Calculated properties

vacancy-ordered double perovskite cesium palladium(IV) bromide in Fm-3m was studied in rev-vdW-DF2, where its atomic volume equals 33.0 Å3/atom.

Within r²SCAN, Na2GeB2O6 in R-3m is found to have a density of 3.58 g/cm³, a decomposition energy (negative if stable) of 61 meV atom⁻¹ and a cohesive energy of the solid of 5.44 eV/atom.

Within r²SCAN+rVV10, averaged at 300 K, Ca3GeSe4 in Pmn21 is found to have an average hole effective mass of 0.51 m_0.

VMgO2 in P4/mmm was studied in r²SCAN+U, where its largest atomic magnetic moment equals 2.18 μB, its saturation magnetization equals 0.00 T and its E(lowest non-FM order) − E(FM) equals -220 meV per magnetic atom.

TaZn2N3 in Cmc21 was studied in r²SCAN, where its electron DOS mass equals 0.87 m_0, its m*e along the lightest axis equals 0.46 m_0, its electron effective mass in the heaviest direction equals 1.28 m_0, its splitting between the lowest and next conduction bands at the conduction band minimum equals 0.96 eV, its density of states effective mass of holes mdh equals 2.92 m_0 and its effective hole mass mh* along the direction of smallest mass equals 1.09 m_0.

Zr3B4C in R-3m was studied in a learned potential, at 300 K with vibrations, on a structure that the potential relaxed and DFT didn't, where its volume at 300 K from a machine-learned potential including vibrational effects equals 10.93 Å3/atom.

Within r²SCAN+rVV10, averaged at 300 K, Tl4SeCl2 in Cc is found to have an average hole effective mass of 0.72 m_0.

Within r²SCAN, Zn2CdNi3 in R3m is found to have a net magnetization of 0.00 μ_B/atom.